- MgLaRu (P31m), neutral Ru vacancy (VRu) (next to 6 La and 3 Mg), 27 atoms per supercell: r2SCAN mean outward shift of the defect site's first shell of neighbours 0.078 Å, largest shift of a host atom 0.397 Å
- SnSi5C2Ge4 (P1), neutral Sn-on-Ge antisite (SnGe) (site 2 of 4), 24 atoms per supercell: PBEsol (remark: doubtful: the cells may differ in a second way, such as a distortion that only some of them made, so their differences needn't come from the stated change) mean outward shift of the defect site's first shell of neighbours 0.164 Å, largest shift of a host atom 0.453 Å
- V4InAlC2 (P-6m2), neutral C vacancy (Vac_C), 32 atoms per supercell: r2SCAN mean outward shift of the defect site's first shell of neighbours -0.052 Å, largest shift of a host atom 0.100 Å
- Zr4Ru5Ga (P4/mmm), neutral Zr-on-Ru antisite (ZrRu) (site 1 of 3), 40 atoms per supercell: r2SCAN mean outward shift of the defect site's first shell of neighbours 0.059 Å, largest shift of a host atom 0.061 Å
- Mg2CdO3 (Cc), neutral O vacancy (site 1 of 3), 36-atom cell: r2SCAN mean outward shift of the defect site's first shell of neighbours -0.110 Å, largest shift of a host atom 0.353 Å
- BaCaSbBr (R-3m), neutral Ca vacancy, 32-atom cell: r2SCAN mean outward shift of the defect site's first shell of neighbours 0.134 Å, largest shift of a host atom 0.176 Å
- Ge10Si5C (P1), neutral Ge vacancy (VGe) (site 10 of 10), 32 atoms per supercell: r2SCAN mean outward shift of the defect site's first shell of neighbours -0.614 Å, largest shift of a host atom 2.020 Å
- Ti3Pt4Si4 (C2/m), neutral Pt vacancy (VPt), 33 atoms per supercell: r2SCAN mean outward shift of the defect site's first shell of neighbours -0.143 Å, largest shift of a host atom 0.236 Å